When Be at the Cu/TiN coincidence phase boundary with (111) planes facing each other and N-terminated TiN (substitution at the most open Cu site, coverage one solute per 0.66 nm², 4 and 3 surface cells matched, relative rotation 30°, TiN strained -2.4% and -2.4%) is calculated with DFT (r2SCAN) (remark: not checked against measurements; an idealized interface, with no sites tried inside the TiN), the impurity segregation energy with respect to the substitutional position in bulk Cu (negative = attractive) is -0.02 eV.